Computed values

r2SCAN predicts that BaAlGeH (space group P3m1) has an electronic permittivity by r2SCAN of 12.33.
r2SCAN predicts that alpha-Sb2O3 has an electronic permittivity by r2SCAN of 4.12.